First-principles data

Lu₂Co₃Al [R-3m] | r2SCAN meta-GGA | density: 9.75 g cm⁻³ | energy relative to competing phases: 15 meV per atom | E_coh: 4.71 eV/atom | D(EF): 0.67 per eV per atom
TaAu₈ [I4/mmm] | r2SCAN meta-GGA | mean atomic volume: 17.6 Å³/atom
Ti4VGa3 [I4/mmm] | r2SCAN meta-GGA | E_f: -0.43 eV/atom
Ba₅V₅O₁₄(11-20) [P-3m1] | RPBE (remark: on (11−20), C next to V, H to O and V) | RPBE activation energy for CH₄ dissociation from the gas phase: 1.17 eV | RPBE energy of the CH₄ dissociation transition state relative to the gas-phase molecule and clean surface: 1.17 eV
Sc₅ZrCu₄ [P4mm] | r2SCAN meta-GGA | shear modulus μ: 42 GPa | Young's modulus: 108 GPa
α-LiMgP | r2SCAN+rVV10 | net spin moment: 0.00 μ_B/atom
Ba₂PdH₄ [Pnma] | G0W0 from r2SCAN | theoretical smallest vertical QP gap minus fundamental QP gap (G₀W₀ without e–h interaction): 0.08 eV
Zr₂CuAl₅ [P4/mmm] | r2SCAN meta-GGA | net spin moment: 0.00 μ_B/atom